Computed values

Q: What does HSE06+rVV10 on r²SCAN+rVV10 geometries give for single Au atom on freestanding pristine monolayer 1H-WSe₂ (adsorbed state, 81-atom supercell of the sheet)?
A: The highest filled level relative to the vacuum (on the atom's side) is -5.08 eV and the lowest empty level relative to the vacuum (on the atom's side) is -4.21 eV.

Task: estimate the r²SCAN-D4//ωB97X-D3(BJ) result for the gas-phase ion-pair formation e⁻ + LaCl3(PH3) → LaCl2(PH3)⁺ + Cl⁻ + e⁻ (remark: not checked against measurements).
Answer: thermochemical threshold energy at 0 K 7.16 eV